First-principles data

* a-SiO₂ on (2̄01)-oriented β-Ga₂O₃, model's 29 Ga atoms bonded to four O in the β-Ga2O3 in a stack: PBEsol on HSE06 geometries (remark: atoms' shifts narrowly missed their lab check; one small model of the interface) mean initial-state Ga 2p binding-energy shift (relative to the mean line inside the β-Ga2O3) 0.10 eV, lowest initial-state Ga 2p binding-energy shift (relative to the mean line inside the β-Ga2O3) -0.20 eV, highest initial-state Ga 2p binding-energy shift (relative to the mean line inside the β-Ga2O3) 0.48 eV